[vdW-DF2] CrTiHfN3 (P3m1) (remark: not the ground state): density of states within about 0.4 eV of the Fermi level = 0.377 states/eV per atom, spin polarisation near the Fermi level = -2.63 %, largest spin moment on one atom = 2.422 μB
[hybrid DFT (HSE06)] Ca2LaTaO6 (Pc): computed widest gap near the Fermi level = 5.796 eV, computed gap between filled and empty levels = 5.796 eV
[hybrid DFT (HSE06)] Hf8Sn (I4/mmm) (remark: doubtful: it includes the strain energy of another functional's geometry): formation energy = -0.07 eV per atom
[SevenNet-l3i5 (machine-learned potential)] MgAg2GeTe4 (I-42m), (100) surface, 15.8 Å film: surface energy = 0.29 J/m²
[DFT (r2SCAN)] BaRhBiO6 (P312): lattice constant a = 5.425 Å, lattice constant c = 5.730 Å
[hybrid DFT (HSE06)] La9Ga4 (101) surface (I4/m), 14.0 Å film: work function = 2.74 eV
[DFT (r2SCAN)] TiSnS3Se, neutral Sn vacancy in a sheet, 36-atom cell: height between the outermost atoms = 3.384 Å, mean outward shift of the defect site's first shell of neighbours = 0.000 Å, largest shift of a host atom = 0.911 Å
[r2SCAN+SOC] LaHfAu2Ga2 (11-20) surface (P-6m2), 8.9 Å film (remark: doubtful: it includes the strain energy of another functional's geometry): surface energy = 1.50 J/m²
[r2SCAN+D3(BJ)] ZrSe2I2 (C2/m), freestanding sheet, 2 layers: electron affinity = 4.46 eV
[rev-vdW-DF2] squaric acid (C2HO2), substitutional Br on the O site (site 4 of 4), 1 in 16: net spin moment of the cell = 1 μB, largest spin moment on one atom = 0.257 μB
[DFT (PBEsol)] Ni2AuSn2Sb2 (10-11) surface (R-3m), 3.7 Å film: surface energy = 0.64 J/m²
[DFT (r2SCAN)] Li3MoO3F3 (R3): lattice constant a = 5.041 Å, lattice constant c = 13.87 Å
[BEEF-vdW] AlGeS3 (P-31m): onset of strong absorption (10 per μm) = 2.652 eV, reflectance at 589 nm = 25.93 %, refractive index at 589 nm = 3.075, extinction coefficient at 589 nm = 0.015, refractive index at 193 nm = 2.631, extinction coefficient at 193 nm = 2.041
[DFT (PBEsol)] Ca5ZnPb3 (P6_3/mcm): formation energy = -0.51 eV per atom
[DFT (r2SCAN)] kotulskite (PdTe), (10-10) surface plane, 14.4 Å film: mean distance to the nearest neighbour = 2.765 Å, distance between the film's outermost nuclei = 13.05 Å, shortest distance between two atoms = 2.740 Å
[DFT (PBEsol)] HfCrRuAl (F-43m), (110) surface, 6.6 Å film: largest spin moment on one atom = 3.150 μB
[DFT (PBEsol)] Sr2BiF2, film with its surfaces parallel to the (101) planes, about 8 Å thick (on the ordered crystal's own axes), with H for the outermost F: height between the outermost atoms = 6.232 Å, distance from a replaced site to the nearest atom of the rest of the film = 2.391 Å
[PET-OMat-S (machine-learned potential)] ordered In0.2Ga0.8P0.8As0.2 (Cm), substitutional Zn on the Ga site (site 3 of 4), 1 in 12: substitution energy = 0.48 eV
[DFT (r2SCAN)] ordered Sr0.5Ca2.5Zn2 (110) surface (P4/mmm), 10.4 Å film: surface energy = 0.61 J/m²
[DFT (r2SCAN)] TaNi4Ga (100) surface (C2/m), 8.5 Å film: work function = 4.75 eV
[DFT (r2SCAN)] Fe3ZnAl4 (P4/mmm), Hg substituting for Zn, 1 in 4 (remark: doubtful): density of states within about 0.4 eV of the Fermi level = 0.500 states/eV per atom, spin polarisation near the Fermi level = -2.87 %, net spin moment of the cell = 7.002 μB, largest spin moment on one atom = 2.482 μB
[PBE0-1/3] K2InBiBr6 (R3): computed widest gap near the Fermi level = 3.738 eV, computed gap between filled and empty levels = 3.738 eV
[GW (G₀W₀@r2SCAN)] CaMgGe (Pnma), (100) surface, 11.1 Å film (remark: doubtful: the k-points may have missed a band edge, or a crossing of bands): computed band gap = 0.53 eV
[DFT (r2SCAN)] Ca2TeF2 (I4/mmm), substitutional La on the Ca site, 1 in 10: lattice constant a = 3.988 Å, lattice constant c = 12.50 Å, mean distance from the doped site to its 4 nearest neighbours = 2.537 Å, change in volume per atom = 1.935 %
[SevenNet-l3i5 (machine-learned potential)] Mg2NiCu3 (R-3m), neutral Cu vacancy, 24-atom cell, from the pure elements: formation energy = 1.08 eV
[HISS] YFe4Sn6, film with its surfaces parallel to the (001) planes, about 9 Å thick (on the ordered crystal's own axes), with Ge for the outermost Sn: density of states within about 0.2 eV of the Fermi level = 0.232 states/eV per atom, spin polarisation near the Fermi level = 17.94 %, largest spin moment on one atom = 2.974 μB
[HISS+SOC] CaGa2SiN4 (100) surface (I-42m), 12.3 Å film: ionization potential = 6.52 eV
[PET-OMat-S (machine-learned potential)] Ba2SeH2 (10-11) surface (P-3m1), 13.9 Å film: surface energy = 0.58 J/m²
[DFT (r2SCAN)] GaSF, substitutional I on the S site in a sheet, 1 in 12: lattice constant a = 3.707 Å, height between the outermost atoms = 3.298 Å, mean distance from the doped site to its 3 nearest neighbours = 2.800 Å, change in area per atom = 4.270 %
[DFT (PBEsol)] Nb5Mo4Ru (P4/mmm), (101) surface, 12.5 Å film: computed band gap = 0.00 eV
[hybrid DFT (HSE06)] Ti2N2S (010) surface (Cmc2_1), 11.8 Å film: ionization potential = 6.54 eV
[DFT (r2SCAN)] HfWTi2O8 (C2): lattice constant a = 5.533 Å, lattice constant b = 9.811 Å, lattice constant c = 5.527 Å